DFT results

| compound | system | theory | remark | C_Q (e²qQ/h) of ¹⁷O [MHz] | η (EFG) |
|---|---|---|---|---|---|
| amorphous InGaZnO4 with a low mass density of 5.24 g cm⁻³ | O atom (neighbours Zn at 2.00 Å (which has 4 O), Zn at 2.02 Å (4 O), Zn at 2.08 Å (4 O), In at 2.15 Å (5 O); 2.62 Å from the defect) at interstitial H (charge -1; as H on metal; nearest metals Zn at 1.8 Å, In at 1.9 Å, Zn at 2.7 Å, Ga at 2.7 Å and In at 2.8 Å) | HSE06 on r2SCAN geometries | such values missed their lab check; a learned potential made the glass; usually not the lowest form at this charge; includes a lasting rearrangement of the glass | -1.40 | 0.44 |